1. ZrHf2SeTe5 (P3m1, no. 156): HSE06+D3(BJ) calculated E_gap 0.0 eV
2. B19 RhMo: r2SCAN meta-GGA enthalpy of formation -0.2 eV per atom
3. MgYZn2Al (I-4m2), on the lattice of MgYZn2In: DFT-LDA calculated E_gap 0.0 eV
4. Li2MgC2O6 (R-3m): DFT (PBEsol) cell volume per atom 10 Å³ per atom